Simulation summary

cubic indium arsenide (F-43m, no. 216), stretched equally in all directions within (110), thickness unconstrained by r2SCAN meta-GGA (remark: not checked against measurements) → ideal biaxial strength (first peak of the true stress) 9.88 GPa, engineering biaxial strain at the peak stress 18 %, ratio of the ideal strength to the biaxial modulus 0.087